Computed values

With r²SCAN, we obtain for tetragonal Mg$_{4}$AuGa in I422 a ΔH$_{f}$ of -0.29 eV/atom.
Calculations on tetragonal Ag$_{2}$CuSiTe$_{4}$ in I$\bar{4}$2m (+3% [001] uniaxial strain) with r²SCAN yield a unit cell dimension a of 5.861 angstrom, a c lattice constant of 13.42 angstrom, a ρ of 5.892 g/cm³, a mean nearest-neighbour distance of 2.613 angstrom, a min. Si–1NN distance of 2.556 angstrom and a longest Si–X distance (X = first-shell neighbor) of 2.556 angstrom.